Compound & Symmetry & Case & Theory & Remark & Total spin magnetic moment of the cell [μ_B] & Maximum atom-resolved spin moment [μ_B] \\
\hline
Mo$_2$VReTe$_8$ & Imm2, orthorhombic & v$_\text{Te}$[0] (site 4 of 4), 24-atom supercell & SCAN+rVV10 & doubtful: the moment doesn't fit the electron count, so bands are partly filled on this k-mesh & 1.498 & 1.680 \\
Mn$_2$Cr$_3$FeO$_8$ & R-3m, rhombohedral & Fe$_\text{Cr}$[0], 28-atom supercell & r²SCAN+rVV10 & - & 10 & 4.019 \\
Ba2VO4 & P21/c & P substituting for O (site 3 of 4), 1 in 16 & r²SCAN+rVV10 & - & 3 & 0.741 \\
SrLuCuSe$_3$ & Cmcm, orthorhombic & Zr$_\text{Lu}$, on 1 of 6 sublattice sites & r²SCAN+D3(BJ) & - & 1 & 0.573 \\
HfSnPtS$_6$ & - & Sb$_\text{Pt}$ in a sheet, on 1 of 4 sublattice sites & WC & doubtful & 0.500 & 0.065 \\
Sr3Al3Ge2SbO14 & P321 & Sc substituting for Sr, 1 in 6 & r²SCAN & - & 1 & 0.176 \\
FrAsTeO$_6$ & P312, trigonal & F$_\text{O}$, on 1 of 18 sublattice sites & LMBJ & - & 1 & 0.241 \\
FeSO$_4$F & C2/c, monoclinic & Br$_\text{O}$ (site 1 of 2), on 1 of 16 sublattice sites & MGGAC & not the ground state & 19 & 4.220 \\